* Al(C2H5)2* + TiF4* → Al(C2H5)2F* + TiF3* on Al3Ti(110) (Al termination): harmonic transition-state theory on optB88-vdW//rev-vdW-DF2 (remark: the same calculation in rev-vdW-DF2 missed its lab check on barriers; further bonds break past the saddle) log10 of the forward reaction rate per site in s⁻¹ at unit coverages and 200 °C 5.9, log10 of the forward reaction rate per site in s⁻¹ at unit coverages and 300 °C 7.1, log10 of the forward reaction rate per site in s⁻¹ at unit coverages and 400 °C 7.9, lg(k_rev/s⁻¹) at 300 °C, site-normalised, unit coverages 11.6
* the reaction MoOBr3* → MoBr3* + O* on Mo(110) precovered with 8.0 O per nm², 1.12 nm² cell: harmonic transition-state theory on rev-vdW-DF2 (remark: this method missed its lab check on clean surfaces' barriers; the layer rearranges into a higher form than its reference, and a lower one may exist; the barrier may be far too high, as the top wasn't joined to the reactant; no saddle, as the path falls straight to the products; may be too fast, as any rise to the separated fragments isn't counted) decadic logarithm of the forward rate coefficient in s⁻¹ at 200 °C 6.3, decadic logarithm of the forward rate coefficient in s⁻¹ at 300 °C 7.3, decadic logarithm of the forward rate coefficient in s⁻¹ at 400 °C 8.0
* bond scission of adsorbed CH3CCH that gives CH3C* and CH* on the Si-terminated (110) surface of Mo3Si: harmonic transition-state theory on optB88-vdW//rev-vdW-DF2 (remark: the same calculation in rev-vdW-DF2 missed its lab check on barriers) decadic logarithm of the forward rate coefficient in s⁻¹ at 200 °C 2.2, decadic logarithm of the forward rate coefficient in s⁻¹ at 300 °C 4.2, decadic logarithm of the forward rate coefficient in s⁻¹ at 400 °C 5.6, lg(k_rev/s⁻¹) at 300 °C, site-normalised, unit coverages 7.4, common logarithm of the reaction probability per molecule striking the surface from the gas at 300 °C 0.0
* the reaction SiBrI* → SiBr* + I* on Si-terminated C49-TiSi2(021) (axes a < c < b): harmonic transition-state theory on rev-vdW-DF2 (remark: this method missed its lab check on barriers; the saddle has no imaginary mode on a rigid slab) decadic logarithm of the forward rate coefficient in s⁻¹ at 200 °C 12.1, decadic logarithm of the forward rate coefficient in s⁻¹ at 300 °C 12.1, decadic logarithm of the forward rate coefficient in s⁻¹ at 400 °C 12.1, lg(k_rev/s⁻¹) at 300 °C, site-normalised, unit coverages 4.7
* reaction Ir(PF3)3* → Ir(PF3)2* + PF3* on Si-terminated IrSi(011) (axes b < a < c): harmonic transition-state theory on rev-vdW-DF2 (remark: this method missed its lab check on barriers; the saddle has no imaginary mode on a rigid slab) decadic logarithm of the forward rate coefficient in s⁻¹ at 200 °C 4.8, decadic logarithm of the forward rate coefficient in s⁻¹ at 300 °C 6.2, decadic logarithm of the forward rate coefficient in s⁻¹ at 400 °C 7.2, lg(k_rev/s⁻¹) at 300 °C, site-normalised, unit coverages 1.3
* fragmentation of surface-bound SiClN(CH3)2 into surface-bound N(CH3)2 and SiCl on the silicon-terminated (10-11) face of MoSi2 in its hexagonal form: harmonic transition-state theory on optB88-vdW//rev-vdW-DF2 (remark: the same calculation in rev-vdW-DF2 missed its lab check on barriers; the surface itself rearranges) decadic logarithm of the forward rate coefficient in s⁻¹ at 200 °C 9.5, decadic logarithm of the forward rate coefficient in s⁻¹ at 300 °C 10.2, decadic logarithm of the forward rate coefficient in s⁻¹ at 400 °C 10.7, lg(k_rev/s⁻¹) at 300 °C, site-normalised, unit coverages 9.4
* reaction Ir(cod)(Cp)* → Ir(cod)* + (Cp)* on Ir(211), cod: 1,5-cyclooctadiene: harmonic transition-state theory on r2SCAN+rVV10//rev-vdW-DF2 (remark: the same calculation in rev-vdW-DF2 missed its lab check on barriers; the path may rise further; only an estimate, as no saddle converged) decadic logarithm of the forward rate coefficient in s⁻¹ at 200 °C 6.3, decadic logarithm of the forward rate coefficient in s⁻¹ at 300 °C 7.3, decadic logarithm of the forward rate coefficient in s⁻¹ at 400 °C 8.1, lg(k_rev/s⁻¹) at 300 °C, site-normalised, unit coverages -28.2, common logarithm of the reaction probability per molecule striking the surface from the gas at 300 °C 0.0
* the reaction Ta(N(CH3)2)2* + H* → Ta(N(CH3)2)* + HN(CH3)2* on Si-terminated TaSi2(10-12): harmonic transition-state theory on r2SCAN+rVV10//rev-vdW-DF2 (remark: the same calculation in rev-vdW-DF2 missed its lab check on barriers) log10 of the forward reaction rate per site in s⁻¹ at unit coverages and 200 °C -0.3, log10 of the forward reaction rate per site in s⁻¹ at unit coverages and 300 °C 2.2, log10 of the forward reaction rate per site in s⁻¹ at unit coverages and 400 °C 4.0, lg(k_rev/s⁻¹) at 300 °C, site-normalised, unit coverages 5.9
* AlH3I_ads → AlH2I_ads + H_ads on aluminum-terminated theta-phase CuAl2(001): harmonic transition-state theory on optB88-vdW//rev-vdW-DF2 (remark: the same calculation in rev-vdW-DF2 missed its lab check on barriers) decadic logarithm of the forward rate coefficient in s⁻¹ at 200 °C 7.4, decadic logarithm of the forward rate coefficient in s⁻¹ at 300 °C 8.5, decadic logarithm of the forward rate coefficient in s⁻¹ at 400 °C 9.3, lg(k_rev/s⁻¹) at 300 °C, site-normalised, unit coverages 10.3
* surface reaction cyclo[CH2CH2CH2CHCHCH](ads) → chd(ads) + H(ads) on Ru(10-11), chd: 1,3-cyclohexadiene: harmonic transition-state theory on RPBE//rev-vdW-DF2 decadic logarithm of the forward rate coefficient in s⁻¹ at 200 °C 13.0, decadic logarithm of the forward rate coefficient in s⁻¹ at 300 °C 13.0, decadic logarithm of the forward rate coefficient in s⁻¹ at 400 °C 13.0, lg(k_rev/s⁻¹) at 300 °C, site-normalised, unit coverages 9.5
* reaction SiClOC(CH3)(CHC(CH3)(O))* → SiOC(CH3)(CHC(CH3)(O))* + Cl* on Ni/Si-terminated NiSi(010) (axes b < a < c): harmonic transition-state theory on RPBE//rev-vdW-DF2 decadic logarithm of the forward rate coefficient in s⁻¹ at 200 °C 5.8, decadic logarithm of the forward rate coefficient in s⁻¹ at 300 °C 7.1, decadic logarithm of the forward rate coefficient in s⁻¹ at 400 °C 8.0, lg(k_rev/s⁻¹) at 300 °C, site-normalised, unit coverages 6.2
* H* + SiCl* → Si* + HCl* on Rh(111): harmonic transition-state theory on RPBE//rev-vdW-DF2 (remark: only an estimate, as no saddle converged) log10 of the forward reaction rate per site in s⁻¹ at unit coverages and 200 °C -4.5, log10 of the forward reaction rate per site in s⁻¹ at unit coverages and 300 °C -1.1, log10 of the forward reaction rate per site in s⁻¹ at unit coverages and 400 °C 1.2, lg(k_rev/s⁻¹) at 300 °C, site-normalised, unit coverages 13.1